- tetragonal GaRh₅Sc₄ [P4/mmm]: r²SCAN electron occupation of the 4p subshell per gallium atom 2.2, DOS-weighted average of E − E_F over occupied Ga 4p states -3.97 eV
- monoclinic Al₁₄Ca₁₁O₃₂ [C2]: HSE06 calculated energy gap 4.90 eV
- orthorhombic CoMo₅Ta₆ [Immm]: r²SCAN log-log slope of magnetic moment versus volume 2.78, bulk modulus under hydrostatic loading 232 GPa
- AmPO4 [P21/c]: HSE06 calculated energy gap 3.34 eV
- orthorhombic Zn₆MgY₅ [Immm]: r²SCAN Y 4d partial density of states at the Fermi level per eV per Y atom 1.00, Zn 3d partial density of states at the Fermi level per eV per Zn atom 0.013
- triclinic C₈H₁₅N₃O₃S [P1̄]: r2SCAN+rVV10 E above hull 269 meV/atom, cohesive energy 4.31 eV atom⁻¹, mass per unit volume 1.46 g/cm³
- monoclinic IrScY [C2/m]: r²SCAN average Bader volume of Y 18.0 Å3, average Bader volume of Sc 11.6 Å3, average Bader volume of Ir 38.4 Å3
- monoclinic Ga₄ZnMg₃ [C2/m]: r²SCAN Zn 3d partial density of states at the Fermi level per eV per Zn atom 0.015, Ga 4s partial density of states at the Fermi level per eV per Ga atom 0.085, Ga 4p partial density of states at the Fermi level per eV per Ga atom 0.40